Calculated properties

a-SiO₂ substrate with 4.1 Si-CH₃ sites per square nanometre, reaction Ru(tmm)(CO)3 → Ru(tmm)(CO)2* + CO (Ru(tmm)(CO)3 = tricarbonyl(trimethylenemethane)ruthenium), surface cell area 1.45 nm², p = 10 Pa
functional: transition-state theory on optB88-vdW//r2SCAN+rVV10
remark: r2SCAN+rVV10 missed its lab check on sticking probabilities; may include the release of crowding strain; one patch of a glass that a learned potential made; the saddle may be that of another motion; the slab may have a lower form
log10 of the site-normalised net rate (s⁻¹) at 150 °C, parallel reactions not considered: -11.3
log10 of the site-normalised net rate (s⁻¹) at 250 °C, parallel reactions not considered: -8.8
log10 of the site-normalised net rate (s⁻¹) at 350 °C, parallel reactions not considered: -7.0
log10 of the site-normalised net rate (s⁻¹) at 450 °C, parallel reactions not considered: -5.8